In2Ga3Ge in Pm; HSE06 (remark: doubtful: the cell and its end members may not have kept one structure); alloy formation enthalpy from the I4/mmm parent compounds InGa₂ and InGe₂ -1.883 meV per atom